First-principles data

Calculations on trichloro(cyclopentadienyl)hafnium adsorbed on a full inhibitor layer of acetylacetone (enol) (bound by Hacac → C5H7O2* + ½ H2; 2.7 per nm²) on bare W(110) surface (1.48 nm² cell, gas at 10 Pa) with transition-state theory on rev-vdW-DF2//r²SCAN+rVV10 (remark: not checked against measurements; with estimated vibrations) yield a log₁₀ of the equilibrium fractional surface coverage of the undissociated molecule at 250 °C, reactions excluded of -10.2.